DFT results

## InGaP2 in R3m
r2SCAN results
mass density: 4.453 g/cm3
average nearest-neighbor distance ⟨d_NN⟩: 2.423 Å
a-axis length: 4.014 Å
cell parameter along the c axis: 39.52 Å
average P-site bond length (4 nearest neighbors): 2.464 Å

## ScCoRhSi2 in I-4m2
r2SCAN results
mass density: 6.042 g/cm3
average nearest-neighbor distance ⟨d_NN⟩: 2.433 Å
a-axis length: 3.858 Å
cell parameter along the c axis: 9.710 Å
average Co-site bond length (4 nearest neighbors): 2.299 Å

## BaMgPt2Si in I-4m2
r2SCAN results
mass density: 9.117 g/cm3
average nearest-neighbor distance ⟨d_NN⟩: 2.718 Å
a-axis length: 4.350 Å
cell parameter along the c axis: 11.16 Å
average Si-site bond length (4 nearest neighbors): 2.545 Å

## Au3BiSe4 in C2/m
PBEsol results
mass density: 10.29 g/cm3
average nearest-neighbor distance ⟨d_NN⟩: 2.615 Å
a-axis length: 10.84 Å
b-axis length: 7.840 Å
cell parameter along the c axis: 4.241 Å
conventional-cell β: 91.16 deg

## PtRuCuAl3 in Pmm2
r2SCAN results
mass density: 7.556 g/cm3
average nearest-neighbor distance ⟨d_NN⟩: 2.470 Å
a-axis length: 3.987 Å
b-axis length: 3.995 Å
cell parameter along the c axis: 6.080 Å
average Ru-site bond length (10 nearest neighbors): 2.748 Å

## In2B5P3As4 in R3m
PBEsol results
mass density: 5.114 g/cm3
average nearest-neighbor distance ⟨d_NN⟩: 2.157 Å
a-axis length: 3.300 Å
cell parameter along the c axis: 69.86 Å
average B-site bond length (4 nearest neighbors): 2.020 Å

## Ga4AlN2As3 in R3m
r2SCAN results
mass density: 5.179 g/cm3
average nearest-neighbor distance ⟨d_NN⟩: 2.145 Å
a-axis length: 3.693 Å
cell parameter along the c axis: 45.49 Å
average As-site bond length (4 nearest neighbors): 2.374 Å

## Pb2CuAuO4 in P4/mmm
r2SCAN results
mass density: 9.987 g/cm3
average nearest-neighbor distance ⟨d_NN⟩: 2.103 Å
a-axis length: 3.738 Å
cell parameter along the c axis: 8.794 Å
average Pb-site bond length (8 nearest neighbors): 2.670 Å

## K2BiRuO6 in Fm-3m
r2SCAN results
remark: doubtful
mass density: 5.493 g/cm3
a-axis length: 8.366 Å
average Bi-site bond length (6 nearest neighbors): 2.296 Å

## Ta3AlB8 in P6/mmm
r2SCAN results
mass density: 10.09 g/cm3
average nearest-neighbor distance ⟨d_NN⟩: 1.974 Å
a-axis length: 3.048 Å
cell parameter along the c axis: 13.43 Å
average Ta-site bond length (12 nearest neighbors): 2.445 Å

## SrInP in P3m1
r2SCAN results
mass density: 4.519 g/cm3
average nearest-neighbor distance ⟨d_NN⟩: 2.820 Å
a-axis length: 4.190 Å
cell parameter along the c axis: 5.640 Å
average P-site bond length (6 nearest neighbors): 2.867 Å

## RuAl7 in P2/m
r2SCAN results
mass density: 3.962 g/cm3
average nearest-neighbor distance ⟨d_NN⟩: 2.669 Å
a-axis length: 4.706 Å
b-axis length: 2.910 Å
cell parameter along the c axis: 8.996 Å
conventional-cell β: 99.51 deg

## LiYTe2 in I4_1/amd
HSE06 results
mass density: 5.077 g/cm3
average nearest-neighbor distance ⟨d_NN⟩: 3.049 Å
a-axis length: 6.098 Å
cell parameter along the c axis: 12.35 Å
average Te-site bond length (6 nearest neighbors): 3.062 Å

## CsAgLi2Sn2S4 in Cm
PBEsol results
mass density: 3.598 g/cm3
average nearest-neighbor distance ⟨d_NN⟩: 2.551 Å
a-axis length: 15.08 Å
b-axis length: 3.899 Å
cell parameter along the c axis: 11.56 Å
conventional-cell β: 122.7 deg

## Ir2CoNiGe8 in I4/mmm
r2SCAN results
mass density: 9.325 g/cm3
average nearest-neighbor distance ⟨d_NN⟩: 2.459 Å
a-axis length: 5.741 Å
cell parameter along the c axis: 11.70 Å
average bond length from Co to its 8 closest atoms: 2.437 Å
average bond length from Ni to its 8 closest atoms: 2.471 Å

## RbZn4P2Bi in R-3m
r2SCAN results
mass density: 5.468 g/cm3
average nearest-neighbor distance ⟨d_NN⟩: 2.565 Å
a-axis length: 4.144 Å
cell parameter along the c axis: 37.85 Å
mean first-shell distance ⟨R⟩ for the Zn site: 2.399 Å

## Cs2Li4LaAcAs4 in C2/m
PBEsol results
mass density: 4.889 g/cm3
average nearest-neighbor distance ⟨d_NN⟩: 2.856 Å
a-axis length: 20.18 Å
b-axis length: 4.492 Å
cell parameter along the c axis: 7.788 Å
conventional-cell β: 112.7 deg

## ZnY2GeO6 in R-3
HSE06 results
mass density: 6.116 g/cm3
average nearest-neighbor distance ⟨d_NN⟩: 1.971 Å
a-axis length: 5.469 Å
cell parameter along the c axis: 12.95 Å
average Zn-site bond length (6 nearest neighbors): 2.089 Å

## Ca2Pd4SiGeBi2 in Amm2
PBEsol results
mass density: 8.094 g/cm3
average nearest-neighbor distance ⟨d_NN⟩: 2.622 Å
a-axis length: 6.376 Å
b-axis length: 6.191 Å
cell parameter along the c axis: 10.65 Å
average Bi-site bond length (5 nearest neighbors): 2.743 Å

## CdSnSeTe in R-3m
PBEsol results
mass density: 6.851 g/cm3
average nearest-neighbor distance ⟨d_NN⟩: 2.941 Å
a-axis length: 4.232 Å
cell parameter along the c axis: 41.03 Å
average Cd-site bond length (6 nearest neighbors): 2.930 Å

## Rb2MoO2S2 in C2/c
HSE06 results
mass density: 3.186 g/cm3
average nearest-neighbor distance ⟨d_NN⟩: 2.220 Å
a-axis length: 11.91 Å
b-axis length: 7.352 Å
cell parameter along the c axis: 10.35 Å
conventional-cell β: 123.4 deg

## Y6Al5InO18 in Cm
r2SCAN results
mass density: 4.931 g/cm3
average nearest-neighbor distance ⟨d_NN⟩: 1.954 Å
a-axis length: 5.983 Å
b-axis length: 10.37 Å
cell parameter along the c axis: 11.63 Å
conventional-cell β: 90.34 deg

## Ir4Ga3Ge in P4/mmm
PBEsol results
mass density: 15.65 g/cm3
average nearest-neighbor distance ⟨d_NN⟩: 2.619 Å
a-axis length: 3.066 Å
cell parameter along the c axis: 11.86 Å
mean first-shell distance ⟨R⟩ for the Ir site: 2.736 Å

## LiCuGa2S4 in I-42m
HSE06 results
mass density: 3.643 g/cm3
average nearest-neighbor distance ⟨d_NN⟩: 2.312 Å
a-axis length: 5.254 Å
cell parameter along the c axis: 11.17 Å
average bond length from S to its 4 closest atoms: 2.324 Å

## MgAg2GeSSe3 in Cm
HSE06 results
mass density: 4.799 g/cm3
average nearest-neighbor distance ⟨d_NN⟩: 2.398 Å
a-axis length: 8.096 Å
b-axis length: 8.197 Å
cell parameter along the c axis: 7.275 Å
conventional-cell β: 123.5 deg

## LaCo2PtAl2 in Cccm
PBEsol results
mass density: 8.775 g/cm3
average nearest-neighbor distance ⟨d_NN⟩: 2.545 Å
a-axis length: 5.444 Å
b-axis length: 9.258 Å
cell parameter along the c axis: 7.597 Å
average bond length from Pt to its 8 closest atoms: 2.594 Å

## TiGe2 in I4/mmm
r2SCAN results
mass density: 6.657 g/cm3
average nearest-neighbor distance ⟨d_NN⟩: 2.751 Å
a-axis length: 3.356 Å
cell parameter along the c axis: 8.555 Å
average Ti-site bond length (10 nearest neighbors): 2.778 Å
expt.: TiGe2 (TiSi2 type, Fddd): density = 6.69 g/cm³ (X-ray)

## Mg2HgI4 in R-3m
r2SCAN+rVV10 results
mass density: 5.148 g/cm3
average nearest-neighbor distance ⟨d_NN⟩: 3.061 Å
a-axis length: 4.128 Å
cell parameter along the c axis: 49.61 Å
average Mg-site bond length (6 nearest neighbors): 2.915 Å

## TaRu2In in Fm-3m
r2SCAN results
mass density: 13.04 g/cm3
average nearest-neighbor distance ⟨d_NN⟩: 2.741 Å
a-axis length: 6.329 Å
average In-site bond length (8 nearest neighbors): 2.741 Å

## MgZnGa in I4mm
r2SCAN results
mass density: 4.987 g/cm3
average nearest-neighbor distance ⟨d_NN⟩: 2.786 Å
a-axis length: 3.393 Å
cell parameter along the c axis: 9.220 Å
average Zn-site bond length (14 nearest neighbors): 3.028 Å

## CaHfZrIr2 in I-4m2
r2SCAN results
mass density: 10.40 g/cm3
average nearest-neighbor distance ⟨d_NN⟩: 2.786 Å
average bond length from Hf to its 4 closest atoms: 2.683 Å
average bond length from Zr to its 4 closest atoms: 2.683 Å

## In4Ga2As3PSb2 in P1
r2SCAN results
mass density: 5.424 g/cm3
average nearest-neighbor distance ⟨d_NN⟩: 2.529 Å
a-axis length: 7.431 Å
b-axis length: 7.439 Å
cell parameter along the c axis: 7.439 Å
average bond length from As to its 4 closest atoms: 2.591 Å